First-principles data

According to HSE, a (10$\bar{1}$0)-oriented trigonal Pt$_2$PdSn$_6$ surface (P$\bar{3}$m1, No. 164) (film thickness 11.8 Å) (remark: doubtful: it includes the strain energy of another functional's geometry) has a surface energy σ of 0.78 J/m^2.
According to r²SCAN, a (10$\bar{1}$0)-oriented hexagonal MgScPt surface (P$\bar{6}$2m, No. 189) (film thickness 6.1 Å) has a surface energy σ of 1.35 J/m^2.
At the HSE level, a (100)-oriented tetragonal CaRhSi surface (P4/nmm, No. 129) (film thickness 14.3 Å) (remark: doubtful: it includes the strain energy of another functional's geometry) shows a surface energy σ of 1.18 J/m^2.
According to r²SCAN, a (11$\bar{2}$0)-oriented rhombohedral Au$_3$Sb$_2$ surface (R$\bar{3}$m, No. 166) (film thickness 5.9 Å) has a surface energy σ of 0.67 J/m^2.